PET-OMAD-S (machine-learned potential) run on Cd₃Se₂Te (Immm) finished: formation energy = -0.4 eV per atom